Simulation summary

Formula; Case; Functional; Remark; Core-level Al 2p binding-energy shift (relative to the mean line inside the amorphous Al2O3) [eV]; Initial-state part of the Al 2p shift (relative to the mean line inside the amorphous Al2O3) [eV]; Final-state (screening) part of the Al 2p shift (relative to the mean line inside the amorphous Al2O3) [eV]
Al2O3 on (0001) GaN; "Al atom (bonded to 5 O at 1.76 to 2.20 Å; 3.9 Å into the amorphous Al2O3 from the interface at the N face (000-1) of GaN) in a stack"; PBEsol ΔSCF on HSE06 geometries; "atoms' shifts narrowly missed their lab check; one small model of the interface; the glass has partly ordered; the frozen core made Al's shifts 12% off in test molecules"; 0.26; 0.30; -0.04